Simulation summary

formula & space group & method & ΔH$_f$ [eV/atom] \\
\hline
rhombohedral HgHfF$_6$ (mercury hafnium fluoride) & R$\bar{3}$, no. 148 & DFT-r2SCAN & -3.11 \\